Computed values

| formula | symmetry | case | functional | remark | calculated Eg [eV] | observed |
|---|---|---|---|---|---|---|
| ZrSiC2 | R3m | under uniaxial strain of +1.5% in the [0001] direction | HSE06@PBE | - | 1.77 | - |
| PtLi2H4 | I4/mmm | - | DFT (PBE) | - | 1.89 | - |
| Ti4ZnSnN2 | P-6m2 | - | MS2 | - | 0.00 | - |
| beta-tin(II) selenide | - | +0.75% (010) biaxial strain | B3LYP | doubtful: the step to a band edge, which was taken from another method's bands, may not hold here | 1.28 | unstrained SnSe (B29, Pnma): band gap 0.88 eV |
| AlGa2P3 | P3m1 | - | GW (G0W0@PBEsol) | - | 2.18 | - |
| Na2FCl | R-3m | - | DFT (PBEsol) | - | 4.18 | - |
| HfZnO3 | R3c | -2% (11-20) biaxial strain | DFT (PBEsol) | - | 3.54 | - |
| ScGaAl2N4 | P4mm | -3% uniaxial strain along [100], other dimensions held | WC | - | 0.52 | - |
| HfZrO4 | P-4m2 | - | DFT (PBEsol) | - | 4.21 | - |
| SnTiSi2O8 | P3 | pressure: 1.5 GPa | GW (G0W0@PBE) | - | 6.39 | - |
| NiCo2FeB2 | Cm | [010], [100] shear strain component = +1.2% | DFT (PBEsol) | - | 0.00 | - |
| Hf3SiO8 | C2/m | - | DFT (LDA) | - | 2.42 | - |
| tungsten digermanide | I4/mmm | pressure: 3 GPa | PW91 | - | 0.00 | - |
| VZrN2 | P-3m1 | - | hybrid DFT (HSE06) | - | 0.00 | - |
| SnTi2Pb3O9 | Cm | under uniaxial strain of -2% in the [001] direction | WC | - | 2.15 | - |
| Ga4Sb3As | P-43m | - | LAK | - | 0.27 | GaAs0.25Sb0.75 (alloy, F-43m): band gap 0.68 eV (polycrystal, 300 K, optical) |